## CaRhSiN (P4/nmm)
PBEsol results
elastic stiffness c33: 249.0 GPa
elastic stiffness c44: 67.93 GPa
Poisson's ratio from the Hill-averaged bulk and shear moduli: 0.293
polycrystalline longitudinal sound velocity: 6.443 km s⁻¹
aggregate shear-wave velocity V$_{S}$: 3.483 km s⁻¹
Debye temperature Θ$_{D}$ from the average sound velocity: 465.1 K